r²SCAN+D3(BJ) run on MoTaS3Se (space group R3m), Se_S× (site 2 of 3), 24 atoms per supercell finished: mean outward displacement of first-shell atoms from the defect site = 0.075 Å, maximum host-atom displacement = 0.081 Å
r²SCAN run on Ga2Ir4ScMg (space group P4/mmm), V_Mg×, 32 atoms per supercell finished: mean outward displacement of first-shell atoms from the defect site = -0.053 Å, maximum host-atom displacement = 0.053 Å